DFT results

Task: estimate the hybrid DFT (HSE06) result for a Bi_Ca center in trigonal SrCa2As2 (space group P-3m1) (1 out of 12).
Answer: calculated E_LUMO − E_HOMO 0.000 eV

Task: estimate the DD-RSH-CAM result for a neutral Vac_Sr center (site 1 of 2) in monoclinic strontium orthogermanate (space group P21/m) (28-atom simulation cell).
Answer: calculated E_LUMO − E_HOMO 4.138 eV, total spin magnetic moment of the cell 2 μB and maximum atom-resolved spin moment 0.708 μB

Q: What does DD-RSH-CAM give for a neutral Vac_Ta center in orthorhombic K3Ta2NbO9 (space group Cmmm) (30-atom simulation cell)?
A: The calculated E_LUMO − E_HOMO is 1.584 eV, the total spin magnetic moment of the cell is 5 μB and the maximum atom-resolved spin moment is 1.264 μB.

Task: estimate the DFT-PBEsol result for a Sn_In center in TlSe-type In0.5Ga0.5Te (1 out of 8).
Answer: calculated E_LUMO − E_HOMO 0.000 eV

Q: What does OFR2 give for a neutral S_i center in trigonal In8Te4Se3S (space group P3m1) (48-atom simulation cell)?
A: The calculated E_LUMO − E_HOMO is 0.048 eV.

Task: estimate the DFT-PBEsol result for a Cd_Na center in orthorhombic CsNa2As (space group Pmmn) (1 out of 16).
Answer: calculated E_LUMO − E_HOMO 0.000 eV

Q: What does hybrid DFT (HSE06) give for a neutral Cr interstitial in RbCrSe2 (space group R-3m) (28-atom cell)?
A: The calculated E_LUMO − E_HOMO is 1.064 eV, the total spin magnetic moment of the cell is 21 μB and the maximum atom-resolved spin moment is 3.240 μB.

Task: estimate the hybrid DFT (HSE06) result for Pb substituting for Ca in SrCaAuN (space group P21/m) (1 in 8) (remark: doubtful: the moment doesn't fit the electron count, so bands are partly filled on this k-mesh).
Answer: calculated E_LUMO − E_HOMO 0.000 eV, total spin magnetic moment of the cell 0.502 μB and maximum atom-resolved spin moment 0.208 μB

Q: What does hybrid DFT (HSE06) give for a Se_I center (next to 2 Ga, 3 K and 1 Na) in monoclinic K2NaGaI4 (space group P2/m) (x_Se = 25%)?
A: The calculated E_LUMO − E_HOMO is 0.000 eV.

Q: What does rVV10 give for In3GaSe4 (space group P-1)?
A: The calculated E_LUMO − E_HOMO is 0.000 eV.

Q: What does DFT-PBEsol give for Al substituting for Mn (site 2 of 2) in MnBi2S4 (space group P-1) (1 in 4) (remark: not the ground state; doubtful: it relaxed to a cell whose proportions differ from the given one's by over 8%)?
A: The calculated E_LUMO − E_HOMO is 0.000 eV.

Task: estimate the RS-DDH result for a Si_O center (6-fold site) in hexagonal lanthana (space group P-3m1) (x_Si = 5.56%) (remark: doubtful: the run may have ended in a false, metastable or unconverged electronic or spin state).
Answer: calculated E_LUMO − E_HOMO 0.000 eV